Interstitial sulfur in Rh (#225) (under 1 bar of S2, if no compound forms) was studied in r2SCAN meta-GGA (remark: not checked against measurements), where its common logarithm of the equilibrium S-to-host atom ratio in solid solution at 100 °C equals -23.3, its common logarithm of the equilibrium S-to-host atom ratio in solid solution at 400 °C equals -15.3 and its common logarithm of the equilibrium S-to-host atom ratio in solid solution at 800 °C equals -11.5.
Within r2SCAN+rVV10 on rescaled r2SCAN geometries, interstitial sulfur in Ir (#225) (under 1 bar of S2, if no compound forms) (remark: not checked against measurements; the small cell strains the interstitial, raising its energy) is found to have a common logarithm of the equilibrium S-to-host atom ratio in solid solution at 100 °C of -65.1, a common logarithm of the equilibrium S-to-host atom ratio in solid solution at 400 °C of -38.5 and a common logarithm of the equilibrium S-to-host atom ratio in solid solution at 800 °C of -26.2.